crystal  space group  functional  result
Ti2Pt2GeSi  R3m  PBEsol  reciprocal of the direction-averaged inverse hole effective mass 0.699 m_0; Hill shear modulus 69.22 GPa; polycrystalline Young's modulus (Hill) 183.4 GPa; elastic stiffness coefficient c11 280.3 GPa; elastic stiffness coefficient c12 128.4 GPa
Al7P3As4  R3m  GAM  reciprocal of the direction-averaged inverse hole effective mass 0.380 m_0